Calculations on an In atom occupying a Ge lattice site (site 1 of 3) in Ti₅Pt₃Ni₂Ge₅ (C2) (1 in every 10 substituted) with r2SCAN meta-GGA yield an energy of substitution of 1.4 eV.